Task: estimate the DD-r²SCAN result for a Se-for-O substitution in m-ZrO2 (on the O site with 3 Zr neighbours at a mean 2.09 Å, net spin 1 μB at charge +3 and 0 μB at charge +2) (remark: it has rearranged away from the named sites; one charge is never the lowest (negative U); the host also self-traps holes; such values missed their lab check).
Answer: vertical emission energy if radiative (hole capture at charge +2) 0.73 eV and vertical photoionization energy (hole release from charge +3) 2.78 eV

Q: What does DD-r²SCAN give for Mg on Si's site next to Mg on Si's site in 4H-SiC [P63mc] (on the hexagonal site of Si and the quasi-cubic site of Si, net spin 5 μB at charge +1 and 4 μB at charge 0, in a metastable form at charge 0) (remark: the spin is unsure; such values missed their lab check)?
A: The vertical emission energy if radiative (electron capture at charge +1) is 2.79 eV, the vertical photoionization energy (electron release from charge 0) is 3.37 eV, the vertical emission energy if radiative (hole capture at charge 0) is 0.13 eV and the vertical photoionization energy (hole release from charge +1) is 0.71 eV.

Q: What does HISS give for a pair made of an interstitial H atom and a Ga-site vacancy in β-Ga2O3 (on the Ga site with 4 O neighbours at a mean 1.84 Å, net spin 1 μB at charge -1 and 0 μB at charge -2, in a metastable form at charge -2) (remark: such values missed their lab check)?
A: The vertical emission energy if radiative (electron capture at charge -1) is 1.05 eV and the vertical photoionization energy (electron release from charge -2) is 3.88 eV.

Q: What does HISS give for a pair made of an O-site vacancy and an Y-for-Zr substitution in HfZrO4 [Pc, No. 7] (on the O site with 1 Hf + 2 Zr neighbours at a mean 2.11 Å, net spin 1 μB at charge 0 and 0 μB at charge -1, in a metastable form at charge -1) (remark: the pair isn't bound at some charges; the host also self-traps holes; such values missed their lab check)?
A: The vertical emission energy if radiative (hole capture at charge -1) is 4.13 eV and the vertical photoionization energy (hole release from charge 0) is 6.05 eV.

Task: estimate the HISS result for a C-for-O substitution in α-Al2O3 [R-3c, No. 167] (net spin 1 μB at charge +1 and 2 μB at charge 0) (remark: one charge is never the lowest (negative U); a lower electronic state was found; such values missed their lab check).
Answer: vertical emission energy if radiative (electron capture at charge +1) 0.57 eV, vertical photoionization energy (electron release from charge 0) 8.10 eV, vertical emission energy if radiative (hole capture at charge 0) 1.34 eV and vertical photoionization energy (hole release from charge +1) 8.87 eV

Q: What does r²SCAN give for a pair made of a N-site vacancy and a Si-for-Al substitution in wurtzite AlN [P6_3mc, No. 186] (net spin 1 μB at charge +3 and 0 μB at charge +2, in a metastable form at charge +3) (remark: one charge is never the lowest (negative U); the pair isn't bound at some charges; one charge would lose its carrier to a band; such energies were too low in their lab check)?
A: The vertical emission energy if radiative (electron capture at charge +3) is 3.84 eV and the vertical photoionization energy (hole release from charge +3) is 1.06 eV.

Q: What does HISS give for Au on Si's site next to N on Si's site in diamond cubic Si [Fd-3m] (net spin 1 μB at charge +1 and 2 μB at charge 0) (remark: the spin is unsure; such values missed their lab check)?
A: The vertical emission energy if radiative (electron capture at charge +1) is 1.02 eV, the vertical photoionization energy (electron release from charge 0) is 1.29 eV, the vertical emission energy if radiative (hole capture at charge 0) is 0.13 eV and the vertical photoionization energy (hole release from charge +1) is 0.40 eV.

Task: estimate the HSE result for a pair made of an interstitial H atom and a Zn-site vacancy in wurtzite ZnO (net spin 1 μB at charge 0 and 0 μB at charge -1) (remark: such energies were too low in their lab check).
Answer: vertical emission energy if radiative (electron capture at charge 0) 1.01 eV and vertical photoionization energy (hole release from charge 0) 1.53 eV